Computed values

Task: estimate the hybrid DFT (HSE06) result for the tetragonal AgGaSe<sub>2</sub>(101)/tetragonal MgSiAs<sub>2</sub>(101) interface, fit 2 (remark: this method missed its lab check).
Answer: VBO (AgGaSe<sub>2</sub> relative to MgSiAs<sub>2</sub>) -0.86 eV and CBO (AgGaSe<sub>2</sub> relative to MgSiAs<sub>2</sub>) -1.22 eV

Q: What does r2SCAN+rVV10 give for trigonal CaMg<sub>2</sub>N<sub>2</sub>(10-11) covered by tetragonal SrO<sub>2</sub>(001)?
A: The work of separation W<sub>sep</sub> is 0.76 J/m², the shortest distance across the interface is 2.11 Å and the interface dipole is -0.30 eV.